The etch step (*O)3Si(CF3) + HF(g) → (*O)2SiF(CF3) + *OH (HF breaking the Si-O back bond) on α-cristobalite SiO2(101) with 4.9 single silanols per nm² (1.63 nm² cell) was studied in HSE06-D3(BJ)//r2SCAN+rVV10, where its calculated electronic gap of the starting thin slab model, counting surface states equals 7.87 eV, its slab HOMO energy vs. vacuum before the reaction step equals -9.34 eV, its lowest unoccupied level of the slab relative to the vacuum level before reaction equals -1.47 eV, its calculated gap between the highest occupied and lowest unoccupied levels of the thin slab at the TS, including surface states equals 7.81 eV and its calculated band gap of the thin slab with adsorbed products, including surface states equals 7.85 eV.
Within HSE06-D3(BJ)//r2SCAN+rVV10, the etch step (*Si)2SnCl2 → the surface without it + SnCl2(g) (SnCl2 leaving; once the site has reacted with 1 Cl2; Sn in place of the reacting Si atom) on Si(100)-2×1 with the dangling bond of every dimer atom saturated by one Cl (1.18 nm² supercell) (remark: includes the strain of a crowded layer; its k-points omit Γ, so the gap may be too wide) is found to have a calculated electronic gap of the starting thin slab model, counting surface states of 1.77 eV, a slab HOMO energy vs. vacuum before the reaction step of -6.50 eV, a lowest unoccupied level of the slab relative to the vacuum level before reaction of -4.74 eV, a calculated band gap Eg of the thin slab after reaction (surface states included, any gas-phase product removed) of 1.39 eV, a highest occupied energy level of the slab relative to vacuum after the reaction step and removal of any gaseous product of -6.56 eV and an E_LUMO of the reacted slab (E_vac = 0, any gas product removed) of -5.17 eV.